Calculated properties

SevenNet-0 (machine-learned potential) predicts that MnCo2Fe9 (space group P4/mmm, No. 123) has a single-crystal elastic constant C44 of 111.3 GPa, a ν_VRH of 0.416, a longitudinal acoustic velocity (polycrystalline average) of 6.024 km/s, a shear sound speed (polycrystalline) of 2.283 km/s and a Θ_D (elastic) of 342.1 K.

r2SCAN+D3(BJ) predicts that Ge3As2Sb (space group C2/m) (-1.5% biaxial strain in the (001) plane) has a strain energy of 4.130 meV/atom and an average in-plane normal stress (+ tensile, − compressive) of -1.712 GPa.

optPBE-vdW gives Ti3S3Se2Te (space group P3m1, No. 156) a density of states N(E) averaged over approximately E_F ± 0.2 eV of 0.674 states/eV per atom.

r2SCAN+D3(BJ) gives C7H8O2Te (space group P-1, No. 2) (remark: without LO-TO splitting) a maximum zone-center phonon frequency (no LO-TO splitting) of 3226 1/cm.

rev-vdW-DF2 predicts that Ga2O2ClBr (space group Pmm2, No. 25) (remark: doubtful) has a harmonic mean of the directional hole effective masses of 1.313 m₀.

PBEsol gives InCoRh2 (space group I4/mmm, No. 139) (remark: without LO-TO splitting) a maximum zone-center phonon frequency (no LO-TO splitting) of 236 1/cm.

PBEsol gives VTiHf2O8 (space group Pmm2, No. 25) (under 3 GPa) a density of states N(E) averaged over approximately E_F ± 0.4 eV of 0.241 states/eV per atom, a spin polarization near the Fermi level of 80.39 % and a maximum atom-resolved spin moment of 0.875 Bohr magnetons.

HSE06 predicts that Be2Si2P3Bi (space group C2, No. 5) has a theoretical lowest direct bandgap of 1.280 eV and a harmonic mean of the directional hole effective masses of 0.343 m₀.

r2SCAN0 predicts that Sn2Ge2SeTe3 (space group Pm) (-1.6% uniaxial strain along [010]) has a theoretical lowest direct bandgap of 1.826 eV.

MACE-MPA-0 (machine-learned potential) predicts that BaMg2LaFe (space group P4/mmm) (+1% biaxial strain in the (001) plane) has an average volume per atom of 29.7 Å3/atom.

HSE06+BSE predicts that NbAlBa2O6 (space group Fm-3m, No. 225) ((111)-plane biaxial strain: +2%, cell clamped out of plane) has a binding energy of the first direct exciton of 0.764 eV and a refractive index at 589 nm including excitonic effects of 2.255.

r2SCAN gives AlCoSrO6 (space group P-31c, No. 163) (remark: doubtful: two programs disagree under PBEsol) a formation enthalpy of -1.79 eV/atom.

PBEsol predicts that ScGaIn4As6 (space group Pmm2, No. 25) has an average volume per atom of 27.2 Å3/atom.

GW (G₀W₀@r2SCAN) gives BiF3 (space group Cmcm, No. 63) (remark: doubtful: the result may owe much to the strain of another method's geometry) a reflectance (589 nm) of 7.686 %, a refractive index at 589 nm of 1.767, a refractive index at 193 nm of 2.101 and a k (193 nm) of 0.000. In experiments on BiF3 (phase not stated), the refractive index is 1.64 (at 10000 nm).

HSE06 predicts that PdSBr (space group C2/m) (+3% biaxial strain in the (001) plane, other dimensions held) has a theoretical band gap E_g of 1.38 eV.

PET-OMat-S (machine-learned potential) gives Ta4V3CrFe4 (space group P2/m) a wavenumber of the lowest-lying optical phonon at the Brillouin zone centre (negative if imaginary) of 84.97 1/cm.

r2SCAN predicts that Mg5Sn3 (space group P4/mmm) has a density of states N(E) averaged over approximately E_F ± 0.2 eV of 0.378 states/eV per atom.

optB86b-vdW gives Ta3Ru4Zn (space group R-3m) (on the lattice of V3Ru4Zn) a theoretical band gap E_g of 0.00 eV.

PBEsol predicts that Mg2Sr3P4 (space group C2/m, No. 12) has a formation enthalpy of -0.98 eV/atom.

PET-MAD-S 1.6 (machine-learned potential) gives Cd3BeMg2Te6 (space group P3m1, No. 156) ((0001) in-plane biaxial strain of -1.5%) a strain energy of 3.212 meV/atom and an average in-plane normal stress (+ tensile, − compressive) of -1.069 GPa.

HSE06 gives MoLiRbO4 (space group P31c, No. 159) ((0001)-plane biaxial strain: +1%, cell clamped out of plane) (remark: doubtful) an electron effective mass of 4.01 m₀.

optB88-vdW gives In4Ag5Ni (space group C2/m, No. 12) ((001) in-plane biaxial strain of +1.2%) a density of states N(E) averaged over approximately E_F ± 0.2 eV of 0.445 states/eV per atom.

r2SCAN gives AgCuSb2O4 (space group Pmn21, No. 31) a theoretical lowest direct bandgap of 0.258 eV.

r2SCAN gives Ta3W2Si3 (space group Imm2) an average volume per atom of 15.9 Å3/atom.

evGW@r2SCAN gives Sn4PtS10 (space group C2/m) a theoretical band gap E_g of 2.49 eV.

vdW-DF2 predicts that CoFeMn14 (space group P4/mmm, No. 123) has a magnetization M of 0.03 μB/atom.

HSE06 gives TlNO2 (space group P3121, No. 152) ((0001)-plane biaxial strain: +2.4%, cell clamped out of plane) (remark: doubtful) a harmonic mean of the directional hole effective masses of 2.854 m₀.

vdW-DF3-opt2 predicts that a sheet of Sn2SeTe (+2% biaxial strain in its plane) has an EA of 3.66 eV.

mTASK gives Zn2BeSeTe2 (space group Imm2, No. 44) a theoretical lowest direct bandgap of 3.035 eV.

WC predicts that C54 TiGe2 (space group Fddd) (-0.5% biaxial strain in the (010) plane) has a density of states N(E) averaged over approximately E_F ± 0.2 eV of 0.364 states/eV per atom.

SCAN gives IrBa2N6 (space group Fm-3m, No. 225) a density of states N(E) averaged over approximately E_F ± 0.2 eV of 1.214 states/eV per atom.

SevenNet-l3i5 (machine-learned potential) gives Zr4O2SbS (space group P-6m2) (remark: doubtful: it relaxed to a cell whose proportions differ from the given one's by over 8%) a single-crystal elastic constant C44 of 57.95 GPa, a ν_VRH of 0.383, a longitudinal acoustic velocity (polycrystalline average) of 5.603 km/s, a shear sound speed (polycrystalline) of 2.438 km/s and a Θ_D (elastic) of 324.3 K.